cobalt monosilicide (space group P21/c) / PET-OMAD-S (machine-learned potential) / V/N 10.6 Å3/atom
ZrTi2MoGe2 (zirconium titanium molybdenum germanide) (space group P4mm) / optPBE-vdW / V/N 16.9 Å3/atom
RbCs3KF5 (rubidium cesium potassium fluoride) (space group Cm) / PBEsol / static dielectric constant ε_0 9.3
intermetallic Nb5Ga (space group P2/m) / HISS / theoretical electronic band gap 0.00 eV
intermetallic MnInAl2 (space group I4/mmm) / PBEsol / lowest zone-center optical phonon frequency (negative if imaginary) 111.0 cm^-1
In2SMoO8 (space group Cmmm) / MACE-MPA-0 (machine-learned potential) / K_0 171 GPa
TiTaCu (space group P4/nmm), at 9 GPa / SevenNet-l3i5 (machine-learned potential) (remark: without LO-TO splitting) / highest-frequency Γ mode without LO–TO splitting 262 cm^-1
Ga2AlP3 (gallium aluminum phosphide) (space group C222) / PBEsol+D3 (remark: doubtful: it includes the strain energy of another functional's geometry) / ΔE_f -0.46 eV/atom
intermetallic YAgGa2Al (space group I-4m2) / r²SCAN / K_0 91 GPa
ordered HgS0.5Te0.5 (space group P3m1) / PBEsol (remark: without LO-TO splitting) / highest-frequency Γ mode without LO–TO splitting 238 cm^-1
CuAu-ordered InCuS2 (space group P-4m2), on the lattice of YCuS2 / r²SCAN / avg. NN distance r_NN 2.411 Å / ⟨d_NN⟩ (In site, 6-fold coordination) 2.921 Å
CuPt-ordered In0.5Al0.5P, pressurized to 1 GPa / PBEsol on HSE06 bands + SOC (remark: doubtful) / hole mobility μ_h along [001] at room temperature 63.51 cm²/Vs
Sn3Pb5O12 (tin lead oxide) (space group P1), ε_biax = -0.5% in the (001) plane / r²SCAN (remark: doubtful: the cell may not be fully relaxed) / static dielectric constant ε_0 23.7
TaRu5Si4 (tantalum ruthenium silicide) (space group P4/mmm) / PBEsol / single-crystal elastic constant C44 68.88 GPa / ν (Hill average) 0.345 / speed of sound (longitudinal, polycrystalline) 6.274 km/s / transverse sound velocity v_t of the polycrystalline aggregate 3.051 km/s / elastic Debye temperature θ_D 435.1 K
Sr2NiO2F2 (space group I4/mmm) / MS-B86bl / DOS near E_F (about ±0.2 eV) 0.279 states/eV per atom / spin polarization around the Fermi energy -65.05 % / maximum site-projected spin moment 0.898 μB
intermetallic Rh5Cu (space group P4/mmm), pressurized to 8 GPa / r²SCAN / unit cell dimension a 2.666 Å / c 10.99 Å / crystal density 12.29 g/cm³ / avg. NN distance r_NN 2.613 Å / shortest bond length from Cu to its first coordination sphere 2.581 Å / longest Cu–neighbour distance in the first coordination sphere 2.666 Å
MgTl2ZnF6 (magnesium thallium zinc fluoride) (space group Fm-3m) / PET-MAD-S 1.6 (machine-learned potential) / V/N 13.7 Å3/atom
intermetallic WFe4 (space group I4/mmm) / TM / DOS near E_F (about ±0.2 eV) 0.618 states/eV per atom / spin polarization around the Fermi energy 21.41 % / maximum site-projected spin moment 2.507 μB
Ga5N3As2 (space group R3m), ε_biax = -1% in the (10-10) plane / r²SCAN (remark: without LO-TO splitting) / highest-frequency Γ mode without LO–TO splitting 656 cm^-1
Mg4Mn4Sn2SiGe (space group Imm2) / PET-OMat-S (machine-learned potential) / transverse sound velocity v_t of the polycrystalline aggregate 2.597 km/s / elastic Debye temperature θ_D 329.7 K
TaWV2Ge2 (tantalum tungsten vanadium germanide) (space group P4mm) / SCAN / ΔE_f -0.22 eV/atom
LiYSe2 (lithium yttrium selenide) (space group P4/mmm) / vdW-DF-cx / V/N 22.5 Å3/atom
LaCuAs (lanthanum copper arsenide) (space group P63/mmc), lattice fixed to that of LaAgAs / r²SCAN / avg. NN distance r_NN 2.815 Å / ⟨d_NN⟩ (Cu site, 3-fold coordination) 2.566 Å
thallium arsenic selenide (space group R3m), pressurized to 1.5 GPa / HSE03 / lowest zone-center optical phonon frequency (negative if imaginary) 16.17 cm^-1